Ga3NPAs (space group P3m1); PBEsol; lowest zone-center optical phonon frequency (negative if imaginary): 58.05 1/cm
Mg3SSe2 (space group Immm), at 10 GPa; r2SCAN; lowest zone-center optical phonon frequency (negative if imaginary): 130.7 1/cm; orientation-averaged phonon thermal conductivity at 300 K: 16.52 W m-1 K-1; average lattice thermal conductivity of the isotopically pure crystal at 300 K: 17.21 W m-1 K-1
Mg2Zn2S3Te (space group R3m), +1.5% biaxial strain in the (0001) plane, other dimensions held; HSE06; lowest zone-center optical phonon frequency (negative if imaginary): 37.54 1/cm
TaSe2H (space group R3m); HSE06+D3; lowest zone-center optical phonon frequency (negative if imaginary): 162.7 1/cm
Ta4AlW5 (space group P4/mmm), +1% (001) biaxial strain, out-of-plane dimension fixed; PBEsol; lowest zone-center optical phonon frequency (negative if imaginary): 46.55 1/cm
K2AuCuTe2 (space group P-6m2); PBEsol; lowest zone-center optical phonon frequency (negative if imaginary): 33.67 1/cm
Zr2MoSe3Te3 (space group P3m1); rVV10; lowest zone-center optical phonon frequency (negative if imaginary): 22.48 1/cm
ordered CdSe0.5Te0.5 (space group I-42d), at 0.5 GPa; r2SCAN; lowest zone-center optical phonon frequency (negative if imaginary): 37.22 1/cm
ordered Sn0.2Si0.8 (space group I-4m2); GFN1-xTB (tight binding); lowest zone-center optical phonon frequency (negative if imaginary): 46.48 1/cm
MgPtIn (space group F-43m); HSE06; lowest zone-center optical phonon frequency (negative if imaginary): 137.3 1/cm
Cd2Hg4STe5 (space group P3m1), +1% strain applied along the [1-100] axis; SOGGA; lowest zone-center optical phonon frequency (negative if imaginary): 15.02 1/cm
SrYAl4 (space group F-43m), under biaxial strain of -1% in the (110) plane; HSE06; lowest zone-center optical phonon frequency (negative if imaginary): 142.3 1/cm
ordered Mg0.5Hg0.5GeTe2 (space group P2/m); r2SCAN; lowest zone-center optical phonon frequency (negative if imaginary): 12.82 1/cm
ZrPt3Si2 (space group P6/mmm); PBEsol; lowest zone-center optical phonon frequency (negative if imaginary): -63.50 1/cm
Cd4SnSe5 (space group I4/mmm); MACE-MPA-0 (machine-learned potential); lowest zone-center optical phonon frequency (negative if imaginary): 30.69 1/cm
Ta3Mn (space group Cmmm); r2SCAN; lowest zone-center optical phonon frequency (negative if imaginary): 81.34 1/cm
Ta3Mg (space group P4/mmm); LDA; lowest zone-center optical phonon frequency (negative if imaginary): 104.1 1/cm
HgSnSe (space group P3m1); r2SCAN; lowest zone-center optical phonon frequency (negative if imaginary): 58.16 1/cm
ordered Mg0.5Hg0.5O (space group R-3m); PET-OMAD-S+D3(BJ) (machine-learned potential); lowest zone-center optical phonon frequency (negative if imaginary): 126.4 1/cm
ordered Zr0.25Ti0.75Au (space group P4mm); PBEsol; lowest zone-center optical phonon frequency (negative if imaginary): 48.62 1/cm; ρab (phonon-limited, 300 K): 17.34 micro-ohm cm; phonon-induced electrical resistivity in the c direction at 300 K: 32.35 micro-ohm cm; electron MFP at 300 K: 7.904 nm
SrAu (space group R-3m); vdW-DF-C09; lowest zone-center optical phonon frequency (negative if imaginary): 38.36 1/cm
WZ InP, under +1.5% shear between [11-20] and [0001]; PET-OMAD-S (machine-learned potential); lowest zone-center optical phonon frequency (negative if imaginary): 52.60 1/cm
Ba2RuH6 (space group Fm-3m); PBEsol; lowest zone-center optical phonon frequency (negative if imaginary): 99.13 1/cm
TiTaMnNi (space group F-43m), under biaxial strain of +0.5% in the (001) plane; HSE06; lowest zone-center optical phonon frequency (negative if imaginary): 162.7 1/cm